## amorphous oxide with a metal composition of In:Ga:Zn = 1:1:2, O atom (neighbours Zn at 1.93 Å (which has 4 O), Zn at 1.96 Å (4 O), In at 2.03 Å (5 O); 3.91 Å from the defect) at an O vacancy holding one H (charge +1; as H on metal; the missing O was bonded to 1 In and 2 Zn; nearest metals Zn at 1.9 Å, Zn at 1.9 Å, In at 2.8 Å, Ga at 3.2 Å and Ga at 3.4 Å)
r2SCAN results
remark: such values missed their lab check; a learned potential made the glass
nuclear quadrupole coupling constant C_Q of ¹⁷O: 4.81 MHz
quadrupolar asymmetry: 0.58